First-principles data

Task: estimate the r²SCAN result for strontium hafnium nitride (Sr7HfN6) (#60).
Answer: volume 20.1 Å³/atom

Task: estimate the r²SCAN result for calcium magnesium oxide (CaMg3O4) (#221).
Answer: calculated band gap 4.42 eV

Q: What does r2SCAN+rVV10 give for the (0001) facet of Ga1 In1 S1 Se1 (#164)?
A: The surface energy is 0.13 J/m2.

Task: estimate the r2SCAN+rVV10 result for strontium bismuth telluride (SrBi2Te4) (#166).
Answer: lattice thermal conductivity in its best direction at 300 K by the Boltzmann equation in r2SCAN 2.38 W/(m K)

Q: What does r²SCAN give for ordered PdSe0.5S0.5 (#77)?
A: The net magnetic moment is 0.00 μB/atom.

Q: What does r²SCAN give for the (101) surface of SrGaP (Pnma)?
A: The work function is 2.58 eV.

Task: estimate the r²SCAN result for Br2 Cu3 Se1 (#44).
Answer: volume 22.0 Å³/atom

Task: estimate the a fit to the RPA's screening (on r2SCAN's bands) result for thallium aluminum fluoride (Tl2AlF5) (#123).
Answer: inverse range of the screening 1.25 Å⁻¹

Q: What does r2SCAN+U give for Al1 B6 Ca6 Mn1 O18 (#2)?
A: The bulk modulus is 96 GPa.

Q: What does r²SCAN give for magnesium orthovanadate (#166)?
A: The net magnetic moment is 0.00 μB/atom.

Task: estimate the Boltzmann equation in r2SCAN result for Cd2FeSbO6 (R3) (remark: without scattering by spins).
Answer: ratio of the best direction's lattice thermal conductivity to the worst's at 300 K by the Boltzmann equation in r2SCAN 1.15, lattice thermal conductivity in r2SCAN at 300 K in the worst direction 5.35 W/(m K) and mean lattice thermal conductivity at 300 K by the Boltzmann equation in r2SCAN 5.90 W/(m K)

Task: estimate the HSE06 result for lanthanum oxytelluride (#164).
Answer: lattice thermal conductivity along a at 300 K by the Boltzmann equation in HSE06 7.12 W/(m K), lattice thermal conductivity along b at 300 K by the Boltzmann equation in HSE06 7.12 W/(m K), lattice thermal conductivity along c at 300 K by the Boltzmann equation in HSE06 8.50 W/(m K), free path beyond which half of the heat is carried at 300 K by the Boltzmann equation in HSE06 32.7 nm, mean lattice thermal conductivity with one isotope of each element at 300 K by the Boltzmann equation in HSE06 7.70 W/(m K) and share of the heat-carrying phonons' scattering that is by four-phonon collisions in HSE06 at 300 K 6 %